First-principles data

HfNb2Se6, Sb substituting for Nb in a sheet, 1 in 6 / r2SCAN+SOC / electronic DOS in a window of about ±0.4 eV centered on the Fermi energy 0.380 states/eV per atom
L12 Co3Ta in Pm-3m, substitutional Cr impurity at the Ta site (CrTa), 1 of 8 replaced / r2SCAN meta-GGA / electronic DOS in a window of about ±0.4 eV centered on the Fermi energy 0.822 states/eV per atom
ordered Ta0.5Nb0.5N in P321, neutral N vacancy defect (VN) (next to 3 Nb and 2 Ta), 36-atom simulation cell / HSE06 hybrid DFT / electronic DOS in a window of about ±0.4 eV centered on the Fermi energy 0.159 states/eV per atom
kotulskite (PdTe) in P63/mmc, substitutional Se impurity at the Pd site (SePd), 1 of 16 replaced / r2SCAN-L / electronic DOS in a window of about ±0.4 eV centered on the Fermi energy 0.558 states/eV per atom
Ti3SiGe2 in P63/mmc / HSE06 hybrid DFT / electronic DOS in a window of about ±0.4 eV centered on the Fermi energy 0.245 states/eV per atom
BiAgPd4Ni2 in P4/mmm / DFT (PBEsol) / electronic DOS in a window of about ±0.4 eV centered on the Fermi energy 1.057 states/eV per atom / spin polarization P close to the Fermi level -23.32 % / Hill-averaged shear modulus GH 45.31 GPa / VRH Young's modulus 124.7 GPa / elastic tensor component C11 258.2 GPa / elastic tensor component C12 91.72 GPa
Sc2Y3 in R-3m, neutral Sc vacancy defect (VSc), 35-atom simulation cell / r2SCAN+SOC / electronic DOS in a window of about ±0.4 eV centered on the Fermi energy 1.642 states/eV per atom
Ta2TiHfGe2 in I4mm / r2SCAN+SOC / electronic DOS in a window of about ±0.4 eV centered on the Fermi energy 0.497 states/eV per atom